Simulation summary

DFT (r2SCAN) run on Ta2Os4IrGeB2 (P4/mbm) finished: volume = 13.0 Å³ per atom
DFT (r2SCAN) run on Br24Li6SbSn8(20-1) slab (C2/c) (remark: perhaps lowered by a distortion) finished: specific surface energy = 0.09 J/m^2
r²SCANh run on AsNiSc (Pnma) finished: calculated density = 6.56 g/cm^3
DFT (r2SCAN) run on Sc3GaO6 (Ia-3), (111) surface (remark: on (111), next to O and Sc) finished: ΔE‡_diss from H2(g) (r²SCAN) = 0.48 eV, E_a(H2* dissociation, r2SCAN) = 0.60 eV, E_TS(H2 dissociation, r²SCAN) = 0.48 eV
hybrid DFT (HSE06) run on N10Si3Y6 (R-3c) finished: theoretical minimum vertical gap between the valence and conduction bands = 2.88 eV, theoretical E_g (with SOC) = 2.70 eV
hybrid DFT (HSE06) run on F2Ga8O11 (C2/m) finished: theoretical minimum vertical gap between the valence and conduction bands = 4.36 eV, theoretical E_g (with SOC) = 4.36 eV
hybrid DFT (HSE06) run on ordered Sn0.5Si0.5Se2 (I-4) finished: theoretical energy gap = 2.58 eV
r²SCAN+rVV10 run on Sc2SeSn2Sr (Pmmn) finished: volume = 25.5 Å³ per atom